DFT results

We ran WC on a (112̄0)-oriented surface of AsIn₅P₂Sb₂ (space group R3m, rhombohedral) (d_slab = 8.7 Å) and found that its IP is 4.80 eV.
We ran DFT-LDA on the (11-20) surface of ZnSiN2 (space group R3m) (7.6 Å film) and found that its IP is 5.70 eV.